Simulation summary

Task: estimate the TASK result for an O vacancy with added H near the interface of amorphous SiO2 on amorphous InGaZnO4 (model 2) (2.3 Å into the amorphous InGaZnO4 from interface 1) (remark: one site in one model; one charge is only metastable; the glass itself may hold the carrier; the passivant doesn't stay bonded at the defect; a nearby site is lower; a lower state of another sort isn't counted; includes a wider rearrangement of the stack; an unsure charge correction; the same calculation in HSE06 missed its lab check).
Answer: (+3/+1) charge transition level above the VBM of amorphous InGaZnO4 2.51 eV